Calculated properties

r2SCAN+rVV10 gives C2H4 on bare θ-phase TaN(0001) terminating in Ta (molecular adsorbate, areal density 1.12 nm⁻²) (remark: the surface is metastable, as it has a lower form) a surface distortion energy of 0.08 eV, an E(adsorbate in adsorbed geometry) − E(relaxed free adsorbate) of 2.72 eV, an adsorbate-surface interaction energy E_int at the adsorbed geometry of -5.72 eV, a non-local van der Waals contribution to the adsorption energy of -0.32 eV, a zero-point energy change upon adsorption (ΔZPE) of -0.02 eV and a highest harmonic ν̃ of the adsorbate of 3052 1/cm.
DD-PBE0 on HSE06 geometries gives the Cr_B defect in zinc blende boron nitride (charge +1, spin 1, about Td symmetry, nucleus: B with 4 N at 1.56 to 1.57 Å, 3.62 Å from the atom with the most spin, mean of 6 alike) an a_iso(¹¹B) of 0.18 MHz, a dipolar hyperfine coupling T of ¹¹B (A∥ = a_iso + 2T) of 0.58 MHz, an e²qQ/h for ¹¹B of -0.12 MHz and a N↑ − N↓ in the atom's Voronoi cell of 0.000 electrons.
r2SCAN molecular dynamics gives one impact of a neutral 25 eV He atom on a-Si3N4 with F and NH (rearranged structure) (vertical incidence, aimed 0.1 Å from the highest Si, line passing 0.69 Å from an F at z = +0.6 Å and 0.10 Å from an Si at z = −0.8 Å (z up from the top), slab 0 K) (remark: not checked against measurements; one trajectory, not a mean; a learned potential made the glass) a final kinetic energy of the scattered He atom of 11.02 eV, a ratio of outgoing to incoming kinetic energy for scattered helium of 44.1 %, a θ_out of reflected He w.r.t. the surface normal of 62 ° and an angle through which the reflected He projectile is deflected from its original direction of 118 °.
PBEsol on HSE06 geometries gives the Nb_Ga defect in α-gallium nitride (charge +1, spin 1/2, about C1 symmetry, nucleus: Ga with 4 N at 1.93 to 1.96 Å, 3.28 Å from the atom with the most spin, the higher in isotropic coupling's size of 2 such) an e²qQ/h for ⁶⁹Ga of 10.3 MHz and a N↑ − N↓ in the atom's Voronoi cell of 0.013 electrons.
hybrid DFT (HSE06) gives the Fe_i defect in ferroelectric lithium niobate [R3c, no. 161] (remark: a lower state may be missing; a less sure level; the guest may have taken a host atom's site; this method missed its lab check on levels) an E_ZPL (hole capture, initial charge +2) of 3.15 eV, a Franck–Condon shift for hole capture at charge +2 of 1.06 eV, an average phonon energy for hole capture in charge state +2 of 73 meV, a lower bound on the Huang–Rhys factor S for hole capture in charge state +2 of 14.6, a classical hole capture barrier from the configuration coordinate diagram (initial charge +2) of 1.02 eV and a PL peak position for radiative hole capture by the +2 charge state of 2.08 eV.
optB86b-vdW predicts that WSe2 (5 layers) in stacking configuration AbA→BcB→CaC→AbA→CaC (stacking listed bottom to top, anions in uppercase) (remark: not checked against measurements; sensitive to the choice of valence shells) has a binding energy per pair of adjacent layers of 24.84 meV Å⁻².
hybrid DFT (HSE06) predicts that P on C's site next to vanadium (V, which isn't a vacancy) on Si's site in 4H-SiC [P63mc] (4H polytype, charge +1, spin 1/2, on the quasi-cubic site of C and the quasi-cubic site of Si, about Cs symmetry, nucleus: C with 3 Si at 1.86 Å and 1 V at 1.96 Å, 1.96 Å from the atom with the most spin, mean of 2 alike) has a smallest-magnitude principal value of the ¹³C hyperfine tensor of -8.52 MHz, an intermediate-magnitude principal value of the ¹³C hyperfine tensor of -16.7 MHz, a ¹³C hyperfine tensor eigenvalue with the largest absolute value of -17.5 MHz and a core-polarization correction to the ¹³C Fermi-contact hyperfine coupling of 0.82 MHz.
ωB97M-V/SMD//B3LYP-D4 with no outer waters gives [WF5(H2O)]⁻ in aqueous solution (S = 1 state in an octahedral environment) a HOMO energy of -7.308 eV, a LUMO level (possibly a diffuse orbital) of 0.724 eV, a continuum-model energy of solvation of -306.6 kJ/mol and a dipole moment (origin at the center of mass) of 10.20 D.